r²SCAN gives CdGaAlSnP4 in I-4 a B0 of 77 GPa. r²SCAN predicts that Nb4V12SiB9 in P4/mcc has a B0 of 247 GPa. r²SCAN predicts that Mn3Ir13 in R-3m has a B0 of 305 GPa. r²SCAN gives AgAuIn2Te4 in P-42m a B0 of 25 GPa. r²SCAN gives Nb13V2O15 in P4/mmm a B0 of 247 GPa. r²SCAN gives Hf3FeCo2N in Fd-3m a B0 of 188 GPa. r²SCAN predicts that Cs4PH2I3 in Fmm2 has a B0 of 12 GPa. r²SCAN predicts that Ac3Fe2Ge6 in P-4m2 has a B0 of 71 GPa. r²SCAN predicts that LiNiCr4S8 in F-43m has a B0 of 81 GPa. r²SCAN+D4 predicts that Hf2SBr2 in P6_3/mmc has a B0 of 47 GPa. r²SCAN gives CaBe4CN2 in Amm2 a B0 of 166 GPa. r²SCAN gives FeCoIrPt in P4/mmm a B0 of 233 GPa. PBEsol predicts that Ti3Fe4Ge6 in P2_1/m has a B0 of 139 GPa. r²SCAN predicts that Sc3NbO in Pm-3m has a B0 of 106 GPa. r²SCAN predicts that pseudowollastonite-type BaGeO3 has a B0 of 63 GPa. r²SCAN predicts that Mn9Fe in C2/m has a B0 of 78 GPa. r²SCAN gives Mn9Ir4Pd7 in P4/m a B0 of 166 GPa. r²SCAN+U gives perovskite MnVO3 in Pnma a B0 of 198 GPa. r²SCAN+U predicts that FeTiO3F in P2_1 has a B0 of 174 GPa. r²SCAN predicts that MnCoIrSi in F-43m has a B0 of 241 GPa. r²SCAN gives Cs3SI in Pnma a B0 of 10 GPa. r²SCAN gives Mo2Re2H3 in P-3m1 a B0 of 318 GPa. r²SCAN+U predicts that Na2Mn3SiO6 in P-31m has a B0 of 120 GPa. r²SCAN+rVV10 gives ordered AgIn0.5Al0.5Te2 in I-4 a B0 of 47 GPa.